Computed values

* tetragonal BeTeO<sub>4</sub> (I-4, #82): HSE06@PBE calculated band gap 4.74 eV
* tetragonal Ta<sub>3</sub>W<sub>2</sub>Pt<sub>5</sub> (P4/mmm, #123): PBEsol lattice constant a 2.758 Å, lattice constant c 20.40 Å, density 20.17 g/cm³, mean distance to the nearest neighbour 2.758 Å, shortest distance from Pt to its first shell of neighbours 2.758 Å, longest distance from Pt to its first shell of neighbours 2.852 Å
* monoclinic CsLuC<sub>2</sub>O<sub>6</sub> (C2/c, #15), uniaxially strained by -1% along [100]: PBE calculated smallest direct gap 4.508 eV
* hexagonal LiCaSn (P-6m2, #187): AM05 density of states within about 0.2 eV of the Fermi level 0.406 states/eV per atom
* monoclinic ordered VTa<sub>0.5</sub>Nb<sub>0.5</sub>Se<sub>4</sub> (C2/m, #12): PBEsol energy of formation -0.62 eV/atom
* pyrite-type CdS<sub>2</sub> (Pa-3, #205): PBEsol lowest optical phonon at the zone centre (negative if imaginary) 52.02 cm⁻¹, mean electronic relative permittivity 8.044, long-wavelength refractive index (mean over directions) 2.836, birefringence (extraordinary less ordinary index) 0.000
* monoclinic ordered MgS<sub>0.75</sub>Te<sub>0.25</sub> (Pm, #6), uniaxially strained by +0.75% along [010]: SCAN calculated band gap 2.67 eV
* tetragonal Bi<sub>2</sub>ScAlO<sub>6</sub> (P4/mmm, #123), under 6 GPa pressure: PW91 volume 11.8 Å³/atom
* trigonal ordered HgSe<sub>0.5</sub>Te<sub>0.5</sub> (P3m1, #156): PBEsol0 (remark: doubtful: the k-mesh, or the interpolation on it, may be too coarse) calculated smallest direct gap 0.625 eV
* monoclinic MnZnS<sub>2</sub> (Cm, #8), (001) in-plane biaxial strain of +1.5%, no out-of-plane cell relaxation: PBE net moment 0.00 μB/atom
* cubic RuSi<sub>2</sub> (Fm-3m, #225): r2SCAN (remark: without LO-TO splitting) top optical phonon 263 cm-1
* tetragonal LuHf<sub>2</sub>TaO<sub>8</sub> (I-4, #82): revPBE calculated band gap 3.88 eV